Computed values

1. SrLa2PbO6 (R-3, #148): r²SCAN formation energy -2.8 eV per atom
2. Mn2V2O7 (C2/c): GGA-PBEsol formation energy -2.1 eV per atom